Simulation summary

formula  case  theory  remark  result
otherwise bare Si(001)-2×1 with a single-atomic-layer Ge termination  reaction SiCl3* → SiCl2* + Cl* (decomposition of an adsorbed fragment; the group's Cl moves to a surface Ge atom that is two bonds from its site, and its Si atom bonds to a surface Ge atom that is two bonds from its site) at the two atoms of one dimer (Ge-SiCl3 and Ge-Cl), lateral cell area of 2.36 nm²  rev-vdW-DF2//r²SCAN+rVV10  not checked against measurements  reaction energy (to the product, at the best site found) 0.10 eV
germanium interstitial in amorphous Al2O3  q = +3, midgap Fermi level, mean over the most stable site in each supercell  r2SCAN  not checked against measurements; a learned potential made the glass  solution energy (against bulk Ge) 3.41 eV; solution energy (against a free Ge atom) -0.47 eV